Y4SiO8 in C2/m (6 GPa) was studied in PBEsol, where its electron effective mass m* equals 0.59 m₀. Sb2SeO6 in Ccce was studied in PBEsol, where its electron effective mass m* equals 0.53 m₀. H3PSe4 in Cm was studied in rev-vdW-DF2 (remark: doubtful), where its electron effective mass m* equals 0.97 m₀. CuPN2 in I-42d (-1.6% uniaxial strain along [001]) was studied in WC, where its electron effective mass m* equals 0.40 m₀. NaAs3O4I2 in Amm2 (4 GPa) was studied in r2SCAN, where its electron effective mass m* equals 0.32 m₀. Within rVV10, C7H6ClNO2 in P-1 (6 GPa) (remark: doubtful) is found to have an electron effective mass m* of 4.34 m₀. C2I4O2Pt2 in C2/c was studied in rVV10 (remark: doubtful), where its electron effective mass m* equals 1.39 m₀. C8H12O4 in P-1 was studied in HSE06+D3(BJ) (remark: doubtful), where its electron effective mass m* equals 4.31 m₀. Lu3Cu3SeS5 in P31m was studied in r2SCAN, where its electron effective mass m* equals 0.73 m₀. C18H12N4 in P-1 (1 GPa) was studied in r2SCAN+rVV10, where its electron effective mass m* equals 0.94 m₀. ordered Mg0.375Cd0.25Zn0.375O in Cm (3 GPa) was studied in r2SCAN, where its electron effective mass m* equals 0.28 m₀. Within PBEsol, nickel orthosilicate spinel ((001) plane strained biaxially by +3%) is found to have an electron effective mass m* of 1.06 m₀. Within LDA, RbScTe2 in R-3m is found to have an electron effective mass m* of 0.53 m₀. Within PBEsol, KCaHgSb in P-43m (remark: doubtful) is found to have an electron effective mass m* of 0.38 m₀. LaYScAlO6 in R3 (ε_[11-20] = -1%, uniaxial) was studied in PBEsol (remark: doubtful), where its electron effective mass m* equals 1.01 m₀. carbon diselenide (CSe2) in Pnma was studied in HSE06+D3, where its electron effective mass m* equals 1.33 m₀.